DFT results

With HSE06, we obtain for interstitial lithium (Li_i) in FeSi-type ruthenium monosilicide (P213) a r_min(Li–Si), charge state q = +1 of 2.03 Å and a r_min(Li–Si), charge state q = 0 of 2.03 Å.